Computed values

We ran hybrid DFT (HSE06) on Al on Ge's site next to F on O's site in alpha-quartz GeO2 in P3121 (charge +1, spin 1/2, about C1 symmetry, nucleus: Ge with 4 O at 1.72 to 1.84 Å, 1.84 Å from the atom with the most spin) (remark: HSE06, which gave the structure, may spread the hole too far) and found that its germanium-73 quadrupole coupling constant (QCC) is -53.4 MHz, its quadrupole asymmetry parameter is 0.19, its integrated spin magnetization in the atom's Voronoi volume is -0.009 electrons, its Ns↑ − Ns↓ in the atom's PAW sphere is -0.004 electrons, its site-projected net spin of p character (PAW sphere) is -0.012 electrons and its d-projected spin magnetization within the atom's PAW sphere is 0.002 electrons.